{"compound": "gas-phase protolysis MnCp2 + HCl → MnCpCl + CpH", "method": "PBE0-D3(BJ)//ωB97X-D3(BJ)", "remark": "the same calculation in ωB97M-V missed its lab check on transition metals' reaction enthalpies; a ground state's spin is unsure", "enthalpy change of the reaction at 298 K [kJ/mol]": -54.3}
{"compound": "the reaction Al(CH3CH(CH2)CH3)(acac)* → Al(acac)* + CH3CH(CH2)CH3* on Al/Cu-terminated θ-CuAl2(101)", "system": "acac: acetylacetonate", "method": "rev-vdW-DF2", "d(Al–C) at the transition state for the bond being cleaved [angstrom]": 2.46, "TS imaginary mode frequency with a frozen slab (absolute value) [cm⁻¹]": 88, "q_Bader(ads) at the TS [e]": -0.97, "zero-point vibrational energy correction to the forward reaction barrier [eV]": -0.04}
{"compound": "HCO* → CO* + H* on Hf/N-terminated HfN(100)", "method": "optB88-vdW//rev-vdW-DF2", "remark": "the same calculation in rev-vdW-DF2 missed its lab check; no saddle was found on the path", "barrier along the proposed path, relative to the adsorbed reactant [eV]": 0.82}
{"compound": "hydroxylated m-HfO2(001) at a bridging OH coverage of 7.6 nm⁻²", "system": "C atom (in C9H17N2Zr; bonded to 3 H, N and Zr) of the adsorbed product of the step O-H* + ZrCp(NMe2)3 → O-Zr(C5H5)(NMe2)2* + HNMe2, adsorbed at an areal density of 0.95/nm²", "method": "HSE06 ΔSCF on r²SCAN+rVV10 geometries", "remark": "not checked against measurements; the product may have lower forms", "XPS chemical shift of C 1s relative to carbon bonded to 3 H and N in gaseous cyclopentadienyl tris(dimethylamino)zirconium [eV]": 0.30}
{"compound": "amorphous Ga-Zn oxide (Ga:Zn = 5:1)", "system": "O atom (bonded to 2 Ga and 1 Zn; 3.81 Å from the defect) at two interstitial H from a split H2 (charge 0; as one H on metal and a hydroxyl; the metals nearest to either H are Ga at 1.6 Å, Ga at 2.4 Å, Ga at 2.5 Å, Zn at 2.8 Å and Ga at 3.0 Å)", "method": "LAK on r²SCAN geometries", "remark": "such values missed their lab check; a learned potential made the glass", "C_Q(¹⁷O) [MHz]": 4.76}
{"compound": "cubic yttria", "system": "Ge dopant on an Y site (Ge(Y)), charge 0, spin 1/2, on the Y site with 6 O at a mean 2.28 Å, about C3 symmetry, nucleus: Y with 6 O at 2.24 to 2.35 Å, 3.79 Å from the atom with the most spin, mean of 3 alike", "method": "DFT-HSE06", "remark": "this charge is never the stable one; the isotropic part lacks core polarization", "smallest-magnitude principal value of the ⁸⁹Y hyperfine tensor [MHz]": -4.81, "⁸⁹Y principal hyperfine coupling constant (intermediate in magnitude) [MHz]": -4.84, "⁸⁹Y principal hyperfine coupling constant (largest in magnitude) [MHz]": -6.65}
{"compound": "dissociation of adsorbed CH4 into adsorbed CH3 and adsorbed H on the Si-terminated (111) surface of NiSi2 precovered with 5.2 CH3 per nm²", "system": "1.15 nm² of surface per periodic cell", "method": "harmonic transition-state theory on rev-vdW-DF2", "remark": "this method missed its lab check on clean surfaces' barriers", "log10 of the rate constant of the forward reaction in s⁻¹ at 200 °C": -7.0, "log10 of the rate constant of the forward reaction in s⁻¹ at 300 °C": -4.1, "log10 of the rate constant of the forward reaction in s⁻¹ at 400 °C": -2.0, "log10 of the reverse rate constant in s⁻¹ at 300 °C, per site at unit coverages": -2.3, "log₁₀ of the reaction probability per gas-surface collision at 300 °C, without blocking by the layer": -15.3}
{"compound": "a-In–Ga–Zn–O with cation ratio In:Ga:Zn = 1:1:2", "system": "Zn atom (bonded to 4 O; 2.48 Å from the defect) at interstitial H (charge -1; as H on metal; nearest metals Zn at 1.8 Å, Zn at 1.8 Å, Zn at 2.5 Å, Zn at 2.7 Å and In at 3.0 Å)", "method": "DFT-r2SCAN", "remark": "not checked against measurements; a learned potential made the glass; usually not the lowest form at this charge; without the cell's charged background, about 0.2 eV higher per unit of positive charge; with the core hole its sign may differ", "Zn 1s binding energy shift in the initial-state approximation, relative to the Zn mean in the pristine film [eV]": -0.02, "ΔEB(Zn 1s, initial state) with respect to the same site in the defect-free cell [eV]": -0.15}
{"compound": "a-SiOₓ (x = 1.75, Si40O70 model)", "system": "one triplet O2 molecule", "method": "transition-state theory on r²SCAN on r²SCAN+rVV10 geometries", "remark": "not checked against measurements; the glass is a bond-switching model; the search can miss sites where the gas takes an electron or reacts; uncertain by an order of magnitude or more; a real film may be far more permeable", "lg P at 200 °C (permeability P in mol/(m·s·Pa), dilute permeant, median over 5 cells)": -25.9, "lg P at 400 °C (permeability P in mol/(m·s·Pa), dilute permeant, median over 5 cells)": -22.6, "lg P at 900 °C (permeability P in mol/(m·s·Pa), dilute permeant, median over 5 cells)": -19.2}
{"compound": "O vacancy with added N near the Al2O3/In0.5Ga0.5As(110) interface", "system": "0.3 Å from Al2O3/In0.5Ga0.5As interface 1 on the upper (110) face of In0.5Ga0.5As, within the amorphous Al2O3", "method": "TASK", "remark": "one site in one model; shallow levels aren't counted; includes a wider rearrangement of the stack", "equilibrium defect charge state across the full band gap of In0.5Ga0.5As [e]": 0.00}
{"compound": "antipolar orthorhombic (Pbca) ZrO2 with V on 12.5% of the cation sites and N on 6.25% of the anion sites", "system": "stress-free, one quasi-random Zr28V4O60N4 cell", "method": "DFT-PBEsol", "remark": "not checked against measurements", "minimum pseudocubic lattice parameter [angstrom]": 4.980, "bpc (apc ≤ bpc ≤ cpc) [angstrom]": 5.046, "longest pseudocubic lattice constant [angstrom]": 5.207}
{"compound": "the gas-phase protolysis PtCl2(CO)2 + (CH3)2NNH2 → Pt(CH3N(CH3)NH)Cl(CO)2 + HCl", "method": "ωB97M-V//ωB97X-D3(BJ)", "remark": "this method missed its lab check on activation energies", "activation enthalpy ΔH‡ at 298 K for the singlet pathway from isolated reactants [kJ/mol]": 141.6}
{"compound": "oxygen vacancy in amorphous mixed In–Zn oxide, metal ratio In:Zn = 1:1", "system": "162-atom supercell, sample 3", "method": "HSE06 (relaxed in HSE06) + transition-state theory with r²SCAN prefactors", "remark": "a learned potential made the glass; not checked against measurements; corrected for the glass's own relaxation", "Ea from an Arrhenius fit of the defect diffusivity over 100–400 °C, charge state +2 [eV]": 1.03, "log10 of the diffusion pre-exponential factor D0 in cm²/s, charge state +2, 100 to 400 °C": -2.7}
{"compound": "a-In–Ga–Zn–O with cation ratio In:Ga:Zn = 2:3:1", "system": "O atom (neighbours Ga at 1.86 Å (which has 4 O), Ga at 1.87 Å (4 O), In at 2.20 Å (6 O)), defect-free, melt-quenched sample 6, broadened by 1 eV, energy scale aligned to the experimental peak of ZnO", "method": "r²SCAN with half a core hole", "remark": "not checked against measurements; a learned potential made the glass", "X-ray absorption cross section at the single peak of the oxygen K edge [Mb]": 1.44}
{"compound": "amorphous HfO2 film on amorphous In3GaZn2O8", "system": "Zn atom (bonded to 4 O at 1.86 to 2.02 Å; 2.0 Å from the defect's centre; 1.9 Å into the amorphous In3GaZn2O8 from the interface) at N on O's site with added H (charge +5; spin moment 1 μB; 1.8 Å into the amorphous In3GaZn2O8 from the interface) in a stack", "method": "PBEsol ΔSCF on HSE06 geometries", "remark": "atoms' shifts narrowly missed their lab check; one small model of the interface; includes a wider rearrangement of the stack; atoms move off their sites", "initial-state Zn 2p CLS vs. the mean line of the defect-free a-In3GaZn2O8 interior [eV]": 0.97, "Zn 2p final-state shift, referenced to the mean peak position in the interior of the pristine amorphous In3GaZn2O8 [eV]": -0.09}
{"compound": "amorphous Ga-Zn-O with Ga:Zn = 2:1", "system": "Zn atom (bonded to 4 O at 1.95 to 2.11 Å), melt-quench model no. 5, without defects", "method": "LAK on r²SCAN geometries", "remark": "such values missed their lab check; a learned potential made the glass", "QCC C_Q for Zn-67 [MHz]": 25.4}
{"compound": "reaction WOF4(g) + 3/2 N2H4(g) → W(s) + 3/2 N2(g) + H2O(g) + 4 HF(g)", "method": "ωB97M-V with measured sublimation enthalpies", "remark": "this method missed its lab check", "ΔH_rxn(298 K) [eV]": 0.07}
{"compound": "gas-phase insertion NbH3Cp2 + SiF2 → NbH2(SiHF2)Cp2", "method": "transition-state theory with Eckart tunneling on PW6B95-D3(BJ)//ωB97X-D3(BJ)", "remark": "the same calculation in ωB97M-V missed its lab check on rates; overstated, as the saddle lies below the reactants; may be far slower at low pressure", "log10 rate constant (cm3 molecule-1 s-1, 100 °C, high-P limit)": -12.1, "log10 rate constant (cm3 molecule-1 s-1, 200 °C, high-P limit)": -12.7, "log10 rate constant (cm3 molecule-1 s-1, 300 °C, high-P limit)": -13.1, "log10 rate constant (cm3 molecule-1 s-1, 400 °C, high-P limit)": -13.4}
{"compound": "bare Ta(110)", "system": "adsorbed product of the step SiH2Cl* → SiH2* + Cl* (earlier: SiH2Cl2 dissociates at its bond to Cl), coverage 0.81 per nm²", "method": "r²SCAN on r²SCAN+rVV10 geometries", "remark": "the product may have lower forms", "work function with the adsorbate present [eV]": 4.60}
{"compound": "clean InP(110) slab", "system": "surface P atom (bonded to 3 In, and to Si of the adsorbate; 0.4 Å below the adsorbate-free surface's top heavy atom) beside reacted SiHCl3 (split into Cl2HSi (on P) and Cl (on In)), adsorbed at an areal density of 0.68/nm²", "method": "r²SCAN on r²SCAN+rVV10 geometries", "remark": "other products may be lower", "ground-state partial charge on P from Bader analysis [e]": -1.20, "Bader atomic charge q(P) in the core-hole final state, hole charge counted [e]": -1.13}
{"compound": "GaAlSb2", "space_group": "P-4m2", "system": "interstitial Ar, an ordered alloy", "method": "r²SCAN+rVV10", "Bader charge of the Ar atom in charge state 0 [e]": -0.20}
{"compound": "hydrogenated amorphous silicon-carbon alloy (a-SiC:H) with 42 at.% H (model composition Si40C44H60)", "system": "reaction Si-C + H2S → Si-SH + H-C of one molecule with one Si-C bond, one 1.89 Å bond taken as a low-product site, its attacked Si bound to 4 C and its leaving C bound to 1 H and 3 Si at 84°, 113° and 116° to the bond", "method": "r²SCAN+rVV10", "remark": "the glass is a bond-switching model; the highest of 2 saddles", "calculated Γ-point band gap of the cell at the transition state [eV]": 2.86}
{"compound": "thermal (non-plasma) ALD of Ni on Ni(111), a NiCp2 half-cycle followed by a H2O2 half-cycle", "system": "doses: 10 Pa for 2 s then 100 Pa for 10 s, with 5 s purges", "method": "a mean-field microkinetic model on rev-vdW-DF2 (worse than guessing on published processes)", "remark": "this model missed its lab check; may miss an oxide, with no Hubbard U; the model has no sink for the precursor's carbon, so any that stays limits growth; no growth of Ni, with solid C favoured; that may be false, as this functional puts deposition too far uphill", "net Ni loading per cycle at T = 100 °C [atoms/nm²]": 0.00, "net Ni loading per cycle at T = 200 °C [atoms/nm²]": 0.00}
{"compound": "4H-silicon carbide", "system": "antisite C on the Si sublattice neighboring a N dopant on a C site (C(Si)–N(C)), lowest formation energy configuration for each q", "method": "DFT-r2SCAN", "remark": "not checked against measurements", "charge-state -1 relaxation volume, Fermi level pinned to the valence band edge [Å³]": -7.0, "ΔV_rel (q = -1, EF = EC) [Å³]": -7.4, "strain derivative of the defect formation energy, dE_f/dε, for biaxial tension in the (001) plane, q = -1, EF at the VBM [meV/%]": 135, "rate of change of the formation energy with uniaxial-stress tensile strain along [100], q = -1, Fermi energy at the valence band edge, lowest value over orientations [meV/%]": -9, "formation energy change per unit tensile strain under [100] uniaxial stress, highest value over orientations, q = -1, EF at the valence band maximum [meV/%]": 180}